Calculated properties

According to GGA-PBEsol, a neutral missing Ni atom (v_Ni) (7-fold site) in Hf2CoNi2Si4 [P3m1] (36-atom cell, μi = μi(pure element)) has a defect formation energy of 1.89 eV.
At the r²SCAN level, the (001) CaInF6 surface [Fm-3m] (17.2 Å thin film) shows a specific surface energy of 0.29 J/m2.
At the WC level, the (0001) surface of Cs2TaBr6 [P-3m1] (6.3 Å film) shows a specific surface energy of 0.05 J/m2.
At the BEEF-vdW level, the (110) Co5InAl4 surface [P4/mmm] (8.0 Å thin film) shows a work function φ of 4.93 eV.
At the r²SCAN level, the (110) TiWB2 surface [Amm2] (6.6 Å thin film) (remark: doubtful: it includes the strain energy of another functional's geometry) shows a specific surface energy of 3.28 J/m2.
According to HISS, the (101) Nb4NiP surface [P4/mcc] (7.7 Å thin film) has a theoretical band-gap energy of 0.00 eV.
At the r²SCAN level, the (110) Fr4TlBr5 surface [I4] (16.0 Å thin film) shows an electron affinity of 0.84 eV.
According to r²SCAN, a Ta dopant on a Hf site (Ta_Hf) in HfVMn4 [F-43m] (1/4 substitution) (remark: doubtful) has an energy of substitution of 0.23 eV.
At the r²SCAN level, the (010) surface of Rb2CuTaSe4 [Fddd] (6.9 Å film) shows a theoretical band-gap energy of 2.14 eV.
At the HSE level, a Mn dopant on a Nb site (Mn_Nb) in Nb3Rh [Pm-3n] (1/24 substitution) (remark: doubtful) shows an energy of substitution of 0.79 eV.
At the GGA-PBEsol level, Li2PtO3 [C2/m] shows an elastic-constant Debye temperature TD of 408.7 K.
At the AM05 level, the (101) PtAu4 surface [I4/m] (10.3 Å thin film) shows a work function φ of 4.97 eV.
According to GGA-PBEsol, the (100) W6Mo surface [I4/mmm] (7.9 Å thin film) (remark: doubtful: this method may have relaxed the cell to another structure than the given one) has a specific surface energy of 4.30 J/m2.
According to MACE-MPA-0 (machine-learned potential), the (110) surface of NbPtSi [Pnma] (4.9 Å film) has a specific surface energy of 1.94 J/m2.
At the HISS level, the (010) surface of NiCu2Al2 [Cm] (3.5 Å film) shows a theoretical band-gap energy of 0.00 eV.
At the SCAN+rVV10 level, a Cd dopant on a Ga site (Cd_Ga) in Hf6RuGa2 [P-62m] (1/6 substitution) shows a mean density of states in a window of roughly ±0.4 eV centred on EF of 0.989 states/eV per atom.